Calculated properties

| Formula | Case | Theory | Remark | Shift with doping of the lowest-lying state of the split conduction band minimum (CBM) [eV] | Spectral weight of the lowest level of the split conduction band edge [%] | Change in energy on doping of the second-lowest level arising from the conduction band edge splitting [eV] | Spectral weight of the second-lowest level of the split conduction band edge [%] |
|---|---|---|---|---|---|---|---|
| F-43m GaAs host with boron incorporated at 3.12% of the gallium lattice positions (6.9×10²⁰ cm⁻³) | periodic charge-neutral doping, pristine r2SCAN lattice constants, SOC not included | LAK on r2SCAN geometries | not checked against measurements | -0.146 | 77 | 0.196 | 21 |